Computed values

YAlGe [Cmcm] was studied in r2SCAN, where its E_f equals -0.72 eV atom⁻¹.

HgBe₃Te₄ [No. 121] was studied in HSEsol, where its net spin moment equals 0.00 μB/atom.

Within r2SCAN, Zr2NbCd3 [P4/mmm] is found to have a shear modulus μ of 30 GPa and a Young's modulus (Y) of 81 GPa.

Zr₆PtPb₂ [No. 189] was studied in r2SCAN with the coupling to phonons, where its r2SCAN Sommerfeld coefficient equals 25.46 mJ/(mol K²).

CaY₇N₈ [No. 225] (spin-orbit: if heavy) was studied in anisotropic Eliashberg theory in r2SCAN, where its anisotropic Eliashberg Tc with the r2SCAN functional (incl. SOC correction, if any) equals 0.0 K.

Ca₃SiO [No. 62] was studied in r2SCAN, where its r2SCAN-BTE κl ∥ a at 300 K equals 3.35 W/(m K), its r2SCAN lattice thermal conductivity κL in the b direction at 300 K from the phonon Boltzmann equation equals 3.42 W/(m K), its phonon thermal conductivity along the c axis at 300 K from r2SCAN Boltzmann transport calculations equals 3.62 W/(m K), its Λ50 at 300 K (phonon BTE, r2SCAN) equals 4.8 nm, its r2SCAN-BTE orientationally averaged lattice thermal conductivity at 300 K in the isotopically pure limit equals 3.52 W/(m K) and its four-phonon contribution to the total scattering rate of heat-carrying phonons at 300 K (BTE, r2SCAN) equals 16.2 %.

Zn₂Si₂SbAs₃ [No. 5] was studied in strained cells' levels (r2SCAN, without spin-orbit coupling), where its deformation potential constant for holes equals 1.5 eV.

Within PBEsol, CaSc3V2Mo2C8 [P3m1] is found to have a shear modulus μ of 144 GPa and a Young's modulus (Y) of 354 GPa.

YCl₂ [No. 194] was studied in PBEsol, where its cell volume per atom equals 26.3 Å³/atom.

Sc₂AlZr₂N₅ [No. 12] was studied in r2SCAN, where its density equals 5.54 g cm⁻³, its ΔE vs. competing phases equals 170 meV atom⁻¹, its cohesive energy per atom equals 6.53 eV atom⁻¹ and its density of states at the Fermi level equals 0.23 per eV per atom.

CuPd3O4 [Cmmm] was studied in r2SCAN+rVV10, where its density equals 7.78 g cm⁻³, its ΔE vs. competing phases equals 3 meV atom⁻¹ and its cohesive energy per atom equals 4.27 eV atom⁻¹.

Within r2SCANh, MgGa(CN₂)₂(OH) [No. 9] is found to have a calculated energy gap of 3.67 eV.

Within r2SCAN, K8TaMo7O24 [P4/mmm] is found to have a C* of 69, a color coordinate L* of 38, a CIELAB a* of 69, a b* value of 1, a lowest of the three principal plasma energies of 3.66 eV and a second-highest principal plasma energy divided by the highest of 0.78.

MgTi(BO₃)₂ [No. 148] was studied in r2SCAN+U, quasi-harmonic to first order, where its r2SCAN+U mean linear CTE at 300 K equals 7.3 ×10⁻⁶ K⁻¹, its mean linear thermal expansion coefficient from 300 to 1000 K calculated with r2SCAN+U equals 9.1 ×10⁻⁶ K⁻¹, its thermodynamic Grüneisen parameter at 300 K from r2SCAN with a Hubbard U correction equals 1.16 and its r2SCAN+U thermal pressure coefficient at 300 K equals 3.21 MPa/K.

Within r2SCAN, the (310) face of Sc₃HfTc₂Al₂ [No. 224] is found to have a surface energy per unit area of 2.04 J/m2.

Within PBEsol, CaCeP₂ [No. 141] is found to have a Hubbard-I promotion energy of an f electron into empty conduction states of 0.8 eV.